* A15 Mo3Al (space group Pm-3n): r2SCAN+rVV10 ΔEf -0.25 eV atom⁻¹
* W2GeSi3 (space group P4/nmm): PET-OMAD-S (machine-learned potential) G_VRH 161.2 GPa, polycrystalline Young's modulus (Hill) 384.3 GPa, elastic constant C11 433.1 GPa, elastic constant C12 66.06 GPa, elastic constant C13 98.14 GPa, elastic constant C33 488.7 GPa
* Mg3CuZn2 (space group P4/mmm, No. 123): PET-MAD-S 1.6 (machine-learned potential) (remark: doubtful: it relaxed to a cell whose proportions differ from the given one's by over 8%; without LO-TO splitting) ω_max(Γ) 281 cm-1
* ZrCoCuZn (space group F-43m, No. 216): MACE-MPA-0 (machine-learned potential) bulk modulus B0 134 GPa
* zinc metaborate (ZnB2O4) (space group C2/c, No. 15): vdW-DF2 V/N 8.8 Å³ per atom
* In2Al2N3Sb (space group Cm, No. 8): BEEF-vdW near-Fermi-level density of states (DOS, window half-width ≈ 0.2 eV) 0.225 states/eV per atom
* YHfZr2 (space group Cmmm): BLYP (remark: doubtful: it includes the strain energy of another functional's geometry) ΔEf 0.17 eV atom⁻¹
* CrWMo2Pt8 (space group I4/mmm): PBEsol net magnetic moment μ 0.06 μB per atom
* TiNb2Mo (space group F-43m): r2SCAN V/N 16.9 Å³ per atom
* Pb2Ge3C (space group Cm, No. 8), at 6 GPa: r2SCAN V/N 22.1 Å³ per atom
* YBiO2I2 (space group P4mm, No. 99), +2% biaxial strain in the (001) plane: HSE06+D3(BJ) lowest zone-center optical phonon frequency (negative if imaginary) 45.26 cm-1
* CsKAg2O4 (space group C2, No. 5): LDA (remark: doubtful: it includes the strain energy of another functional's geometry) ΔH_mix relative to CsAgO2 (C2/c) and KAgO2 (C2/c) 21.95 meV atom⁻¹
* Li2MgBr3Cl (space group Amm2, No. 38): PBEsol hole effective mass (harmonic mean over directions) 0.892 m0, G_VRH 14.76 GPa, polycrystalline Young's modulus (Hill) 36.40 GPa, frequency of the highest optical mode at Γ in the computed cell 349.7 cm-1, ΔH_mix relative to Li2MgBr4 (Cmmm) and Li2MgCl4 (Cmmm) 4.714 meV atom⁻¹, Poisson's ratio νH in the Hill approximation 0.233
* ordered BaS0.5Te0.5 (space group R3m, No. 160): PBEsol energy per atom referenced to the R-3m structure 51.48 meV atom⁻¹
* CuTlGeS4 (space group I-4, No. 82): PBEsol (remark: doubtful) total (electronic + ionic) dielectric constant 15.2
* TiAuIn2 (space group P4/mmm, No. 123), -2.4% uniaxial strain along [001]: HSE12s+SOC near-Fermi-level density of states (DOS, window half-width ≈ 0.2 eV) 0.463 states/eV per atom, mean Fermi velocity ⟨vF⟩ 5.062 10⁵ m/s, strain energy per atom 3.231 meV atom⁻¹, axial stress under uniaxial loading (tensile positive) -2.539 GPa